Calculated properties

Crystal	Space group	System	Theory	Remark	net spin moment [μB per atom]
MnS	I-4m2	-2.25% biaxial strain in the (001) plane, other dimensions held	DFT (PBE)	-	0.00
LiFeC2O6	R32	+0.75% uniaxial strain along [0001]	DFT (PBE)	-	0.50
hexagonal Co-Ni-Al compound Co<sub>2</sub>NiAl	P-6m2	-	MS2	-	0.92
hexagonal ReZrS<sub>2</sub>Te<sub>2</sub>	P-6m2	-	DFT (PBE)	-	0.00
cubic Mn-Ga compound MnGa	Pm-3m	-	DFT-LDA	not the ground state	0.00
BaMoS3	P63/mmc	+1.6% biaxial strain in the (11-20) plane	DFT-LDA	-	0.25
tetragonal Mn-Cu-Zn-Al compound MnCuZnAl	P4mm	+3.38% [100]/[001] shear strain	MS2	-	0.64
cubic NbFeCaBaO<sub>6</sub>	F-43m	-	AM05	not the ground state	0.49
LaBiFe2O6	R32	at 7.5 GPa	RPBE	-	0.61
trigonal CrMoC (chromium molybdenum carbide)	P3m1	constrained to the HfMoC lattice	DFT (PBE)	-	0.41
orthorhombic ZrTiV<sub>2</sub>O<sub>8</sub> (zirconium titanium vanadium oxide)	C222	-	DFT-LDA	-	0.16
CoCu	P-6m2	+1.5% biaxial strain in the (10-10) plane	LDA (VWN)	-	0.76